{"compound": "Cd3I5", "space_group": "C2/m", "system": "temperature: 300, carriers: holes, doping: 19", "method": "phonons at Γ and the response to a field (r2SCAN+rVV10)", "ε_static as supplied to AMSET": 9.4, "effective PO phonon energy ħω_PO [meV]": 16}